Computed values

[r2SCAN with semicore states] amorphous oxide of In and Ga in the atomic ratio 1:2, O atom (bonded to 1 In and 2 Ga at 1.83 to 2.18 Å) (the higher in coupling of 2 such), melt-quench model no. 8, without defects (remark: such values missed their lab check; a learned potential made the glass): quadrupole coupling C_Q of ¹⁷O = 6.27 MHz
[HSE06 on r2SCAN geometries] amorphous oxide of Ga and Zn in the atomic ratio 1:2, O atom (of a hydroxyl; neighbours Ga at 1.90 Å (which has 4 O), Zn at 2.04 Å (4 O), Zn at 2.26 Å (5 O); H at 1.011 Å; 1.01 Å from the defect) at interstitial H (charge +1; as a hydroxyl; nearest metals Zn at 2.3 Å, Zn at 2.5 Å, Ga at 2.6 Å, Zn at 2.8 Å and Zn at 2.9 Å) (remark: such values missed their lab check; a learned potential made the glass): quadrupole coupling C_Q of ¹⁷O = -4.25 MHz, field-gradient asymmetry η = 0.40
[LAK on r2SCAN geometries] amorphous InGaZnO4, O atom (bonded to 3 In and 1 Zn; 2.53 Å from the defect) at an O vacancy with one H 3.4 Å away (charge -1; as H on metal; the missing O was bonded to 3 In and 1 Ga; the metals nearest to the vacant site are Ga at 1.5 Å, Zn at 1.9 Å, Ga at 2.2 Å, Zn at 3.2 Å and Ga at 3.3 Å) (remark: such values missed their lab check; a learned potential made the glass; metals trap two of the electrons, and in HSE06 such forms are almost never as stable as charge +1): quadrupole coupling C_Q of ¹⁷O = 2.92 MHz
[LAK on r2SCAN geometries] amorphous oxide of In and Ga in the atomic ratio 1:5, O atom (bonded to 2 In and 2 Ga; 2.83 Å from the defect) at an O vacancy (charge 0; the missing O was bonded to 1 In and 2 Ga; nearest metals In at 1.4 Å, Ga at 1.5 Å, Ga at 2.5 Å, In at 3.4 Å and Ga at 3.6 Å) (remark: such values missed their lab check; a learned potential made the glass): quadrupole coupling C_Q of ¹⁷O = 2.27 MHz